Simulation summary

Formula	Space group	experiment	Theory	Result
intermetallic Ag3Au2In	Pmmm, no. 47	-	DFT (r2SCAN)	density 12.72 g/cc; energy above the convex hull of competing phases 50 meV atom⁻¹; cohesion energy 3.06 eV/atom; N(E_F) 0.25 per eV per atom
TaNb2Re	Fm-3m	-	DFT (r2SCAN)	density 13.56 g/cc; energy above the convex hull of competing phases 79 meV atom⁻¹; cohesion energy 7.29 eV/atom; N(E_F) 0.74 per eV per atom
MgSb3Te2	P-3m1, no. 164	-	r2SCAN+rVV10	density 6.18 g/cc; energy above the convex hull of competing phases 159 meV atom⁻¹; cohesion energy 2.75 eV/atom; N(E_F) 0.52 per eV per atom
intermetallic Pt2BeGa2	P-3m1, no. 164	-	DFT-PBEsol	density 12.15 g/cc; energy above the convex hull of competing phases 65 meV atom⁻¹; N(E_F) 0.27 per eV per atom
intermetallic Fe3Co3Ni2	R-3m, no. 166	-	DFT (r2SCAN)	density 8.52 g/cc; energy above the convex hull of competing phases 70 meV atom⁻¹; cohesion energy 4.79 eV/atom; N(E_F) 0.69 per eV per atom
Bi2Nb3O6	P-62m	-	DFT (r2SCAN)	density 8.23 g/cc; energy above the convex hull of competing phases 288 meV atom⁻¹; cohesion energy 5.72 eV/atom; N(E_F) 0.30 per eV per atom
W3Si2O13	P1, no. 1	-	r2SCAN+U	density 5.22 g/cc
copper aluminum silicide Cu4AlSi	C2/m, no. 12	-	DFT (r2SCAN)	density 7.11 g/cc; energy above the convex hull of competing phases 66 meV atom⁻¹; cohesion energy 4.06 eV/atom; N(E_F) 0.30 per eV per atom
indium gallium aluminum antimonide InGaAlSb3	Imm2, no. 44	-	r2SCAN+rVV10	density 5.21 g/cc; energy above the convex hull of competing phases 13 meV atom⁻¹; cohesion energy 3.17 eV/atom
gallium hafnium molybdenum oxide GaHfMo3O8	P63mc, no. 186	-	r2SCAN+U	density 6.92 g/cc; energy above the convex hull of competing phases 60 meV atom⁻¹
scandium titanium oxide Sc6Ti2O13	Amm2, no. 38	-	DFT (LDA)	density 3.68 g/cc; energy above the convex hull of competing phases 33 meV atom⁻¹
tantalum osmium beryllium silicide Ta4OsBeSi2	I4/mcm, no. 140	-	DFT-PBEsol	density 13.82 g/cc; energy above the convex hull of competing phases 134 meV atom⁻¹; N(E_F) 0.61 per eV per atom
BaGaP2N5	P212121	-	r2SCAN+rVV10	density 4.91 g/cc; energy above the convex hull of competing phases 35 meV atom⁻¹; cohesion energy 5.03 eV/atom
potassium copper oxide KCuO2	P4/mbm, no. 127	-	r2SCAN+U	density 4.01 g/cc
intermetallic Zr2Mo3Al	P63/mmc, no. 194	-	DFT (r2SCAN)	density 7.69 g/cc; energy above the convex hull of competing phases -10 meV atom⁻¹; cohesion energy 5.58 eV/atom; N(E_F) 0.79 per eV per atom
Mn3B4	Immm	density = 5.99 g/cm³ (X-ray density)	DFT (r2SCAN)	density 6.07 g/cc; energy above the convex hull of competing phases 20 meV atom⁻¹; cohesion energy 5.31 eV/atom; N(E_F) 0.26 per eV per atom
dysprosium tantalum sulfide DyTa3S6	P6322, no. 182	-	DFT (r2SCAN)	density 7.46 g/cc; energy above the convex hull of competing phases -64 meV atom⁻¹
manganese iron germanide Mn2Fe3Ge3	Cmcm, no. 63	-	DFT (r2SCAN)	density 7.71 g/cc; energy above the convex hull of competing phases 148 meV atom⁻¹; cohesion energy 3.99 eV/atom; N(E_F) 0.42 per eV per atom
intermetallic Y4Tc6RuRh	P-3m1, no. 164	-	DFT (r2SCAN)	density 8.76 g/cc; energy above the convex hull of competing phases 1 meV atom⁻¹; cohesion energy 5.79 eV/atom; N(E_F) 0.69 per eV per atom
GdB3O6	Ibam, no. 72	-	DFT (r2SCAN)	density 4.72 g/cc; energy above the convex hull of competing phases 6 meV atom⁻¹; cohesion energy 6.90 eV/atom
HfW2O8	Pma2	-	DFT (r2SCAN)	density 7.66 g/cc; energy above the convex hull of competing phases 115 meV atom⁻¹; cohesion energy 6.70 eV/atom
Ba2Sc2O5	Pbam	-	DFT (r2SCAN)	density 5.24 g/cc; energy above the convex hull of competing phases 18 meV atom⁻¹; cohesion energy 6.35 eV/atom
ScTi2B4C	R-3m, no. 166	-	DFT (r2SCAN)	density 4.29 g/cc; energy above the convex hull of competing phases 2 meV atom⁻¹; cohesion energy 6.72 eV/atom; N(E_F) 0.21 per eV per atom
gallium selenide GaSe	P-3m1, no. 164	GaSe (hexagonal, P63/mmc): density = 5.03 g/cm³	vdW-DF-cx	density 5.04 g/cc; energy above the convex hull of competing phases 5 meV atom⁻¹